| formula | system | method | remark | mid-film polar off-centering as a proportion of bulk, measured along the bulk off-centering direction [%] | in-plane cation–anion polar displacement magnitude δ∥ at the film center [angstrom] | polar cation shift u⊥ w.r.t. anions (film center, toward the + face) [angstrom] |
|---|---|---|---|---|---|---|
| freestanding ZrO2 membrane with (101) faces and 8 cation layers, derived from the polar oIII polymorph (Pca2_1) | polar axis along c, clean surfaces | r2SCAN+rVV10 | not checked against measurements; it may have no barrier to the lower form; only metastable | 76 | 0.251 | 0.072 |
| freestanding HfO2 membrane with (101) faces and 8 cation layers, derived from the polar oIII polymorph (Pca2_1) | polar axis ∥ c, 1×2 cell (73 Å²), F⁻ added on the (+) face and O→F substitution on the (−) face, 1 each per cell | r2SCAN+rVV10 | not checked against measurements | 83 | 0.187 | 0.150 |